tetragonal SnPbSe₂ (P4/mmm, no. 123), biaxially strained by -0.8% in the (001) plane / BEEF-vdW (remark: without LO-TO splitting) / highest optical phonon frequency at Γ 84 cm-1
LaLuY2O6 (Pm), -0.5% uniaxial strain along [100] / DFT-r2SCAN / E(ε) − E(0) 0.135 meV per atom / σ_uniaxial (tensile > 0) -0.617 GPa